Computed values

- aqueous reaction Si(OH)3-NHSi(NH2)3 + HF2⁻ (Si–N scission, SiN_x cluster model), 3 further explicit waters, etchant at 1 mol/L, associative path: r²SCAN-D4/SMD//B3LYP-D4 (remark: this method missed its lab check) reactant-complex free energy at 25 °C, referenced to the free reactants -15.8 kJ/mol, Gibbs free energy of the first transition state (Si-F bond formation) relative to the separated reactants at 25 °C 47.1 kJ/mol, G(adduct intermediate) − G(separated reactants) at 25 °C -8.6 kJ/mol, Gibbs energy ΔG of the post-reactive complex relative to the reactants at infinite separation (25 °C) -42.9 kJ/mol
- aqueous cleavage of the Si-C bond of Si(OH)2-CH2 in the ring Si(OH)2CH2(SiH2CH2) (a cluster model of SiC or SiCO) by water, 3 further explicit waters, in pure water, direct path with no adduct: r²SCAN-D4/SMD//B3LYP-D4 (remark: this method missed its lab check) reactant-complex free energy at 25 °C, referenced to the free reactants 9.2 kJ/mol, ΔG‡ (separated-reactant reference), TS with Si-O formation, Si-C cleavage, 4 H transfers, 25 °C 111.6 kJ/mol, Gibbs energy ΔG of the post-reactive complex relative to the reactants at infinite separation (25 °C) -151.4 kJ/mol
- reaction of aqueous HF2⁻ and NH4⁺ with Si(SiH3)F2-H that breaks its Si-H bond (a cluster representing silicon), 3 further explicit waters, etchant at 1 mol/L, its parts already together, associative path: ωB97M-V/SMD//B3LYP-D4 (remark: this method missed its lab check) reactant-complex free energy at 25 °C, referenced to the free reactants 22.7 kJ/mol, ΔG(INT1, adduct) at 25 °C relative to separated reactants -5.1 kJ/mol, Gibbs free energy of TS2 (Si–F bond formation with H transfer) relative to the separated reactants at 25 °C 25.7 kJ/mol, free energy of intermediate 2 (an adduct) with respect to the isolated reactants at 25 °C 22.3 kJ/mol, ΔG_TS3 relative to the separated reactants, Si-H cleavage coupled to H transfer, 25 °C 32.5 kJ/mol, Gibbs energy ΔG of the post-reactive complex relative to the reactants at infinite separation (25 °C) -119.9 kJ/mol
- H2O2-induced Si–Ge bond oxidation with F⁻ participation in aqueous medium for a cluster mimicking SiGe (Si(GeH3)2(OH)-GeH3), 3 further explicit waters, etchant at 1 mol/L, its parts already together, multistep oxidation: ωB97M-V/C-PCM//B3LYP-D4 (remark: this method missed its lab check) reactant-complex free energy at 25 °C, referenced to the free reactants 14.2 kJ/mol, Gibbs free energy of the first transition state (Si-O bond formation and H transfer) relative to the separated reactants at 25 °C 48.8 kJ/mol, G(adduct intermediate) − G(separated reactants) at 25 °C 39.5 kJ/mol, Gibbs free energy of TS2 (Ge–O bond formation, Si–Ge and O–O bond cleavage, H transfer) relative to the separated reactants at 25 °C 65.9 kJ/mol, Gibbs energy ΔG of the post-reactive complex relative to the reactants at infinite separation (25 °C) -426.1 kJ/mol
- Si-Ge bond breaking by acid hydrolysis (H3O⁺, aqueous) in the SiH(GeH3)2-GeH3 cluster model of SiGe, 3 further explicit waters, etchant at 1 mol/L, direct path with no adduct: ωB97M-V/SMD//B3LYP-D4 (remark: this method missed its lab check; probably too high, as the hydronium must stay beside the bond) reactant-complex free energy at 25 °C, referenced to the free reactants 34.7 kJ/mol, Gibbs free energy of the transition state (Si–O formation, Si–Ge cleavage, 2 H transfers) relative to the separated reactants at 25 °C 170.9 kJ/mol, Gibbs energy ΔG of the post-reactive complex relative to the reactants at infinite separation (25 °C) -3.1 kJ/mol
- aqueous cleavage of the Si-O bond of SiF3-OSi(CH3)3 (a cluster model of a silylated oxide or low-k film) by water, 3 further explicit waters, in pure water, associative path: LC-ωPBE-D3(BJ)/SMD//B3LYP-D4 (remark: this method missed its lab check) reactant-complex free energy at 25 °C, referenced to the free reactants 31.3 kJ/mol, ΔG(INT1, adduct) at 25 °C relative to separated reactants 18.7 kJ/mol, free energy of intermediate 2 (an adduct) with respect to the isolated reactants at 25 °C 19.1 kJ/mol, free energy of adduct intermediate IM3 with respect to the isolated reactants at 25 °C 24.5 kJ/mol, fourth transition-state free energy with respect to infinitely separated reactants (silicon–oxygen bond cleavage, 25 °C) 44.3 kJ/mol
- SiF3-CH2F cluster (modelling a low-k film, as deposited or after a plasma) undergoing H3O⁺-assisted hydrolysis of its Si-C bond in water, 3 further explicit waters, etchant at 1 mol/L, associative path: r²SCAN-D4/SMD//B3LYP-D4 (remark: this method missed its lab check; probably too high, as the hydronium must stay beside the bond) reactant-complex free energy at 25 °C, referenced to the free reactants 33.5 kJ/mol, ΔG(INT1, adduct) at 25 °C relative to separated reactants 39.5 kJ/mol, Gibbs energy ΔG at 25 °C of transition state 2 (2 hydrogen transfers) referenced to infinitely separated reactants 42.1 kJ/mol, free energy of intermediate 2 (an adduct) with respect to the isolated reactants at 25 °C 43.6 kJ/mol, Gibbs energy of the third transition state relative to the separated reactants (Si-O forms, Si-C breaks and H transfer, 25 °C) 147.5 kJ/mol, Gibbs energy ΔG of the post-reactive complex relative to the reactants at infinite separation (25 °C) -73.7 kJ/mol
- aqueous oxidation of the Ge-Si bond of GeH2-Si on an edge of a ten-atom cage cut from silicon and capped with H, as on a (100) face, with Si elsewhere (a cluster model of SiGe) by H2O2, 3 further explicit waters, etchant at 1 mol/L, multistep oxidation: r²SCAN-D4/SMD//B3LYP-D4 (remark: this method missed its lab check) reactant-complex free energy at 25 °C, referenced to the free reactants 26.6 kJ/mol, Gibbs free energy of the intermediate (bond intact) relative to the separated reactants at 25 °C 83.6 kJ/mol, Gibbs energy of the second transition state relative to the separated reactants (Ge-O forms, Ge-Si breaks, O-O breaks and H transfer, 25 °C) 91.3 kJ/mol, Gibbs energy ΔG of the post-reactive complex relative to the reactants at infinite separation (25 °C) -366.5 kJ/mol
- Si-Si bond-breaking attack of HF2⁻(aq) on the Si(OH)3-SiH(SiH3)2 cluster model of silicon, 3 further explicit waters, etchant at 1 mol/L, associative path: ωB97M-V/C-PCM//B3LYP-D4 (remark: this method missed its lab check) reactant-complex free energy at 25 °C, referenced to the free reactants 5.5 kJ/mol, Gibbs free energy of the first transition state (Si-F bond formation) relative to the separated reactants at 25 °C 48.7 kJ/mol, ΔG(INT1, adduct) at 25 °C relative to separated reactants 26.1 kJ/mol, ΔG‡ of TS2 (Si–Si scission, 25 °C) measured from the separated reactants 43.1 kJ/mol, second-intermediate free energy referenced to the free reactants (bond broken, entering group bonded to the centre, 25 °C) 8.7 kJ/mol, free energy of the third activated complex (H transfer) relative to the sum of the individual reactant free energies at 25 °C 23.1 kJ/mol
- the aqueous cleavage of the Si-O bond of Si(OSiH3)2(OH)-OH (a cluster model of SiO2) by H2PO4⁻, 3 further explicit waters, etchant at 1 mol/L, associative path: LC-ωPBE-D3(BJ)/SMD//B3LYP-D4 (remark: this method missed its lab check) reactant-complex free energy at 25 °C, referenced to the free reactants 7.8 kJ/mol, Gibbs free energy of the first transition state (Si-O bond formation) relative to the separated reactants at 25 °C 34.0 kJ/mol, ΔG(INT1, adduct) at 25 °C relative to separated reactants 30.1 kJ/mol, Gibbs free energy change from the isolated reactants to the second transition state (hydrogen transfer) at 25 °C 41.3 kJ/mol, free energy of intermediate 2 (an adduct) with respect to the isolated reactants at 25 °C 41.5 kJ/mol, Gibbs free energy of TS3 (Si-O bond cleavage) relative to the separated reactants at 25 °C 44.1 kJ/mol
- Si-Si bond-breaking attack of HF2⁻(aq) on the SiF3-SiH2OH cluster model of silicon, 3 further explicit waters, etchant at 1 mol/L, associative path: r²SCAN-D4/SMD//B3LYP-D4 (remark: this method missed its lab check) reactant-complex free energy at 25 °C, referenced to the free reactants -0.1 kJ/mol, Gibbs free energy of the first transition state (Si-F bond formation) relative to the separated reactants at 25 °C 2.7 kJ/mol, ΔG(INT1, adduct) at 25 °C relative to separated reactants -33.1 kJ/mol, Gibbs free energy of TS2 (Si–F bond formation with H transfer) relative to the separated reactants at 25 °C -10.6 kJ/mol, free energy of intermediate 2 (an adduct) with respect to the isolated reactants at 25 °C -17.6 kJ/mol, Gibbs energy of the third transition state relative to the separated reactants, Si-Si breaks, 25 °C 30.7 kJ/mol
- the aqueous oxidation of the Si-H bond of Si(GeH3)(SiH3)2-H (a cluster model of SiGe) by H2O2, 3 further explicit waters, etchant at 1 mol/L, multistep oxidation: LC-ωPBE-D3(BJ)/SMD//B3LYP-D4 (remark: this method missed its lab check) reactant-complex free energy at 25 °C, referenced to the free reactants 30.3 kJ/mol, G(adduct intermediate) − G(separated reactants) at 25 °C 112.2 kJ/mol, relative Gibbs energy of TS2 at 25 °C (forming H–O, breaking Si–H and O–O, separated reactants = 0) 166.9 kJ/mol, Gibbs energy ΔG of the post-reactive complex relative to the reactants at infinite separation (25 °C) -380.3 kJ/mol